Computed values

[DD-PBE0 on HSE06 geometries] magnesia in Fm3̄m, cubic, scandium at the magnesium position neighboring hydrogen in an interstitial position, charge +1, spin 1/2, about C3v symmetry, nucleus: Mg with 1 H at 1.88 Å and 6 O at 2.04 to 2.24 Å, 1.88 Å from the atom with the most spin, mean of 3 alike (remark: this charge is never the stable one; the isotropic part lacks core polarization): ²⁵Mg Fermi contact term a_iso = 2.75 MHz, b(²⁵Mg) = (A∥ − a)/2 = -0.53 MHz
[PBEsol on HSE06 geometries] hafnium dioxide in Pca2₁, orthorhombic, magnesium at the hafnium position neighboring magnesium at the hafnium position, charge -1, spin 1/2, about C1 symmetry, nucleus: Mg with 6 O at 2.05 to 2.30 Å, part of the defect, 3.19 Å from the atom with the most spin (remark: this charge is never the stable one; the electron may be partly the host's own; the isotropic part lacks core polarization): ²⁵Mg Fermi contact term a_iso = -0.91 MHz, b(²⁵Mg) = (A∥ − a)/2 = -0.47 MHz